Calculated properties

Crystal & Case & Theory & Remark & Result \\
\hline
clean W(110) surface & reaction EtSH → SEt* + H* (by S-H scission; EtSH = ethanethiol), in-plane cell area 1.13 nm², pressure of the gas 10 Pa & transition-state theory on rev-vdW-DF2//r2SCAN+rVV10 & this method missed its lab check on sticking probabilities; an upper limit; no saddle was found & log10 of the net rate per site in s⁻¹ at 150 °C, ignoring competing reactions 4.5; log10 of the net rate per site in s⁻¹ at 250 °C, ignoring competing reactions 4.5; log10 of the net rate per site in s⁻¹ at 350 °C, ignoring competing reactions 4.4; log10 of the net rate per site in s⁻¹ at 450 °C, ignoring competing reactions 4.4 \\
Cl-terminated Si(100)-(2×1), one Cl per surface dimer atom & reaction HfCl4 → HfCl3* + Cl* (opening one of the surface's Si-Si bonds), in-plane cell area 1.18 nm², pressure of the gas 10 Pa & transition-state theory on ωB97M-V//r2SCAN+rVV10 & r2SCAN+rVV10 missed its lab check on sticking probabilities; a higher saddle may lie on the way; a lower path may exist; the product can fall back, so it assumes a further step that takes 1 s; the saddle covers only part of the step; with estimated vibrations & log10 of the net rate per site in s⁻¹ at 150 °C, ignoring competing reactions -32.3; log10 of the net rate per site in s⁻¹ at 250 °C, ignoring competing reactions -28.5; log10 of the net rate per site in s⁻¹ at 350 °C, ignoring competing reactions -25.9; log10 of the net rate per site in s⁻¹ at 450 °C, ignoring competing reactions -24.0 \\
amorphous SiO2 with 4.1 OH per nm², carrying the product of O-H* + Ru(dmpd)2 → O-Ru(dmpd)* + Hdmpd & reaction Ru(dmpd)* + H2 → RuH* + Hdmpd, in-plane cell area 1.45 nm², pressure of the gas 10 Pa & transition-state theory on HSE06-D3(BJ)//r2SCAN+rVV10 & not checked against measurements; a spin crossing wasn't calculated; one patch of a glass that a learned potential made; the precursor's own reaction is doubtful; the product can fall back, so it assumes a further step that takes 1 s; the slab has a lower form & log10 of the net rate per site in s⁻¹ at 150 °C, ignoring competing reactions -7.4; log10 of the net rate per site in s⁻¹ at 250 °C, ignoring competing reactions -8.0; log10 of the net rate per site in s⁻¹ at 350 °C, ignoring competing reactions -8.0; log10 of the net rate per site in s⁻¹ at 450 °C, ignoring competing reactions -5.7 \\
clean Ru(0001) surface & reaction HfCl4 → HfCl3* + Cl* at a full inhibitor layer of 3-hexyne (bound by hexyne → C6H9* + ½ H2; 3.2 per nm²), less one molecule per cell,, in-plane cell area 1.57 nm², pressure of the gas 10 Pa & transition-state theory on r2SCAN+rVV10 & not checked against measurements; from a constrained structure, not a true saddle; the product can fall back, so it assumes a further step that takes 1 s; the top may be a constrained point on the way into the layer; with estimated vibrations & log10 of the net rate per site in s⁻¹ at 150 °C, ignoring competing reactions 3.1; log10 of the net rate per site in s⁻¹ at 250 °C, ignoring competing reactions 0.2; log10 of the net rate per site in s⁻¹ at 350 °C, ignoring competing reactions -1.9 \\
clean Mo(110) surface & reaction Hf(NMe2)4 → C8H23HfN4* + H* (by C-H scission; Hf(NMe2)4 = tetrakis(dimethylamido)hafnium) at a full inhibitor layer of aniline (bound by aniline → C6H6N* + ½ H2; 2.6 per nm²), less one molecule per cell,, in-plane cell area 1.54 nm², pressure of the gas 10 Pa & transition-state theory on optB88-vdW//r2SCAN+rVV10 & not checked against measurements; assumes that the H is carried off; with estimated vibrations & log10 of the net rate per site in s⁻¹ at 150 °C, ignoring competing reactions 1.8; log10 of the net rate per site in s⁻¹ at 250 °C, ignoring competing reactions 0.2; log10 of the net rate per site in s⁻¹ at 350 °C, ignoring competing reactions -0.8 \\
clean Cu(111) surface & reaction [C4H10N]* + Hf(NMe2)4 → NMe2* + [C4H10N]Hf(NMe2)3 (Hf(NMe2)4 = tetrakis(dimethylamido)hafnium) at a full inhibitor layer of butylamine (bound by BuNH2 → C4H10N* + ½ H2; 6.1 per nm²), in-plane cell area 1.48 nm², pressure of the gas 10 Pa & transition-state theory on optB88-vdW//r2SCAN+rVV10 & not checked against measurements; a surface atom is drawn up, over an unknown barrier; an inhibitor lifts off the surface, over an unknown barrier; from a constrained structure, not a true saddle; includes a rearrangement of the surface; the final products' energy is unknown; the top may be a constrained point on the way into the layer; with estimated vibrations & log10 of the net rate per site in s⁻¹ at 150 °C, ignoring competing reactions -33.2; log10 of the net rate per site in s⁻¹ at 250 °C, ignoring competing reactions -27.9; log10 of the net rate per site in s⁻¹ at 350 °C, ignoring competing reactions -24.3 \\
non-crystalline Si3N4 with 4.3 surface NH2 and 4.3 surface NH per square nanometer & reaction [C2H4S2]H* + MoO2Cl2 → [C2H4S2]MoO2Cl* + HCl at a full inhibitor layer of 1,2-ethanedithiol (bound by ethanedithiol + NH2* → C2H5S2* + NH3; 3.4 per nm²), in-plane cell area 1.16 nm², pressure of the gas 10 Pa & transition-state theory on optB88-vdW//r2SCAN+rVV10 & not checked against measurements; its edge-sharing tetrahedra may be unusually reactive; one patch of a glass that a learned potential made; the reference layer relaxed to a lower form; the slab has a lower form; with estimated vibrations & log10 of the net rate per site in s⁻¹ at 250 °C, ignoring competing reactions -2.6; log10 of the net rate per site in s⁻¹ at 400 °C, ignoring competing reactions -2.2; log10 of the net rate per site in s⁻¹ at 550 °C, ignoring competing reactions -1.9 \\
amorphous HfO2 with 6.7 OH/nm² & reaction O-[C4H12NSi]* + HfCp(OMe)3 → O-Hf(C5H5)(OMe)2* + [C4H12NSi]OMe (HfCp(OMe)3 = (cyclopentadienyl)trimethoxohafnium) at a full inhibitor layer of bis(dimethylamino)dimethylsilane (bound by SiMe2(NMe2)2 + H* → SiC4H12N* + C2H7N; 1.7 per nm²), less one molecule per cell,, in-plane cell area 1.19 nm², pressure of the gas 10 Pa & transition-state theory on ωB97M-V//r2SCAN+rVV10 & not checked against measurements; one patch of a glass that a learned potential made; with estimated vibrations & log10 of the net rate per site in s⁻¹ at 150 °C, ignoring competing reactions -9.7; log10 of the net rate per site in s⁻¹ at 250 °C, ignoring competing reactions -5.4; log10 of the net rate per site in s⁻¹ at 350 °C, ignoring competing reactions -4.9 \\
amorphous Al2O3 with 7.2 OH/nm² & reaction Ru(tmm)(CO)3 → Ru(tmm)(CO)2* + CO (Ru(tmm)(CO)3 = tricarbonyl(trimethylenemethane)ruthenium) at a full inhibitor layer of butylphosphonic acid (bound by BuPO3H2 + OH* → PC4H10O3* + H2O; 5.4 per nm²), in-plane cell area 1.11 nm², pressure of the gas 10 Pa & transition-state theory on r2SCAN+rVV10 & not checked against measurements; a structure isn't fully relaxed; a surface atom is drawn up, over an unknown barrier; from a constrained structure, not a true saddle; one patch of a glass that a learned potential made; the final products' energy is unknown; the reference layer relaxed to a lower form; the slab has a lower form; with estimated vibrations & log10 of the net rate per site in s⁻¹ at 150 °C, ignoring competing reactions -179.3; log10 of the net rate per site in s⁻¹ at 250 °C, ignoring competing reactions -145.1; log10 of the net rate per site in s⁻¹ at 350 °C, ignoring competing reactions -121.8 \\
amorphous TiO2 with 4.1 OH/nm² & reaction C2H5O* + H2O → EtOH + OH* at a full inhibitor layer of ethanol (bound by EtOH + OH* → C2H5O* + H2O; 4.1 per nm²), in-plane cell area 1.46 nm², pressure of the gas 10 Pa & transition-state theory on ωB97M-V//r2SCAN+rVV10 & r2SCAN+rVV10 missed its lab check on layers' densities and losses; one patch of a glass that a learned potential made; the loss may only thin the layer & log10 of the net rate per site in s⁻¹ at 150 °C, ignoring competing reactions 0.2; log10 of the net rate per site in s⁻¹ at 250 °C, ignoring competing reactions 0.3; log10 of the net rate per site in s⁻¹ at 350 °C, ignoring competing reactions 0.3; log10 of the net rate per site in s⁻¹ at 450 °C, ignoring competing reactions 0.4 \\
amorphous Ta2O5 with 4.7 OH/nm² & reaction O-H* + MoCl5 → O-MoCl4* + HCl, in-plane cell area 1.27 nm², pressure of the gas 10 Pa & transition-state theory on rev-vdW-DF2//r2SCAN+rVV10 & this method missed its lab check on sticking probabilities; a higher saddle may lie on the way; includes a surface proton's move; one patch of a glass that a learned potential made; other bonds change too; the slab has a lower form; with estimated vibrations & log10 of the net rate per site in s⁻¹ at 150 °C, ignoring competing reactions 4.2; log10 of the net rate per site in s⁻¹ at 250 °C, ignoring competing reactions 4.1; log10 of the net rate per site in s⁻¹ at 350 °C, ignoring competing reactions 4.1; log10 of the net rate per site in s⁻¹ at 450 °C, ignoring competing reactions 4.1 \\
TiN(100) (clean surface) & reaction Ru(EtCp)(dmpd) → Ru(dmpd)* + EtCp* (Ru(EtCp)(dmpd) = (2,4-dimethylpentadienyl)(ethylcyclopentadienyl)ruthenium) at a full inhibitor layer of butanethiol (bound by BuSH → C4H9S* + ½ H2; 5.6 per nm²), less one molecule per cell,, in-plane cell area 1.78 nm², pressure of the gas 10 Pa & transition-state theory on r2SCAN+rVV10 & not checked against measurements; from a constrained structure, not a true saddle; its electronic state is in doubt; the final products' energy is unknown; the reference layer relaxed to a lower form; with estimated vibrations & log10 of the net rate per site in s⁻¹ at 150 °C, ignoring competing reactions -72.2; log10 of the net rate per site in s⁻¹ at 250 °C, ignoring competing reactions -58.6; log10 of the net rate per site in s⁻¹ at 350 °C, ignoring competing reactions -49.4 \\
m-ZrO2(-111) hydroxylated with 4.5 bridging OH nm⁻² & reaction O-H* + HfCl4 → O-HfCl3* + HCl at a full inhibitor layer of aniline (bound by aniline + OH* → C6H6N* + H2O; 2.3 per nm²), in-plane cell area 1.33 nm², pressure of the gas 10 Pa & transition-state theory on ωB97M-V//r2SCAN+rVV10 & not checked against measurements; an unconfirmed saddle; the separated products may be too high; with estimated vibrations & log10 of the net rate per site in s⁻¹ at 150 °C, ignoring competing reactions 4.2; log10 of the net rate per site in s⁻¹ at 250 °C, ignoring competing reactions 4.1; log10 of the net rate per site in s⁻¹ at 350 °C, ignoring competing reactions 4.1 \\